Calculated properties

According to PBE, scheelite-type AgReO₄ has a max. Γ phonon freq. (computed cell) of 929.1 1/cm. At the PET-OMAD-S (machine-learned potential) level, hexagonal MoSiC₂ [P6₃mc] shows an atomic volume of 11.4 Å3/atom. According to PBE, a neutral Cu interstitial in Cu2Al3 [P-3m1] (45-atom cell, Al-rich) (remark: doubtful) has a defect formation enthalpy ΔHf of 0.41 eV. At the r²SCAN level, a neutral vacant Fe site in monoclinic FeNi₃B₄ [Pm] (32-atom cell) shows an electronic DOS in a window of about ±0.4 eV centered on the Fermi energy of 0.322 states/eV per atom, a spin polarization around the Fermi energy of -4.70 %, a net spin magnetization integrated over the cell of 4.004 μ_B and a highest spin magnetic moment among all atomic sites of 1.629 μ_B. As measured, CrF3 (R-3c) has a = 4.98, c = 13.22 Å (trigonal). At the PBE level, rhombohedral CrF₃ [R3̄c] shows an a-axis length of 5.044 Å and a c lattice constant of 13.36 Å. At the r²SCAN level, a neutral vacant C site (next to 2 Nb and 4 Ta) in orthorhombic Ta₃NbC₃Si [Immm] (32-atom cell) shows an electronic DOS in a window of about ±0.4 eV centered on the Fermi energy of 0.430 states/eV per atom. According to PBEsol, trigonal InAl₂As₃ [P3m1] has an atomic volume of 24.6 Å3/atom. According to HSE06@PBE, a neutral vacant Te site (next to 3 Ge and 3 Sb) in trigonal YGe₂SbTe₅ [P3m1] (36-atom cell) has a calculated widest band gap in the vicinity of the Fermi level of 0.420 eV and a calculated energy gap between occupied and unoccupied states of 0.342 eV. At the rSCAN level, a N-for-O substitution (site 1 of 4) in tetragonal WRe₂O₉ [P4/mmm] (11.1% N) (remark: doubtful) shows an electronic DOS in a window of about ±0.4 eV centered on the Fermi energy of 0.161 states/eV per atom. According to MACE-MPA-0 (machine-learned potential), monoclinic Al₃GaO₆ [Cm] has an atomic volume of 10.0 Å3/atom. According to r²SCAN, triclinic Ag₂CdHgAs₂S₆ [P1] has an E_form of -0.29 eV/atom. At the PBEsol level, a neutral O vacancy in ZnCr2O4 [Fd-3m] (28-atom cell) (remark: not the ground state) shows a net spin magnetization integrated over the cell of 24 μ_B and a highest spin magnetic moment among all atomic sites of 2.850 μ_B.